Computed values

GGA-PBEsol gives Zn substituting for Cu at the Σ5 (210)[001] symmetric tilt grain boundary in fcc Cu (one Zn atom per 0.14 nm² of boundary, pulled along its normal at 0 K with the lateral lattice held, 30-site bicrystal 3.6 Å across at its narrowest with boundaries 12 Å apart, strain counted from the clean bicrystal's length, tension positive) an axial stress at an applied strain of 18% of 18.7 GPa, an axial stress at an applied strain of 19.5% of 19.0 GPa and an axial stress at an applied strain of 20.25% of 18.9 GPa.